First-principles data

Compound & Case & Functional & Remark & E_segr relative to Ti in the middle of the slab (negative means segregation is preferred) [eV per Ti] \\
\hline
unsupported 6-cation-layer HfO₂ (1̄11) slab cleaved from the monoclinic P21/c phase & bare, doped with 1 Ti for Hf per 44 Å² cell, dopants in the second cation layer & one-shot HSE06 on r2SCAN+rVV10 orbitals and geometries & the same calculation in r2SCAN+rVV10 missed its lab check & 0.035 \\
isolated slab with 6 metal-atom layers built from bulk ferroelectric Pca21 ZrO₂ in the (001) orientation & polar c axis, 1×2 cell, 2 OH⁻ on the P+ face, 2 H⁺ on the P− face and 1 Ti_Zr per 53 Å², Ti in the P+ surface cation layer & PBEsol on r2SCAN+rVV10 geometries & the same calculation in r2SCAN+rVV10 missed its lab check & -0.902 \\
substrate-free Hf₀.₅Zr₀.₅O₂ film 6 cation layers thick, cut parallel to the (101) plane of the tetragonal P42/nmc crystal & indexed on a 3.6 × 3.6 × 5.2 Å cell, Hf and Zr in alternate planes, bare, doped with 1 Ti for Hf per 45 Å² cell, dopants in the outermost cation layer & r2SCAN+rVV10 & this method missed its lab check; the doped film is only metastable & 0.014 \\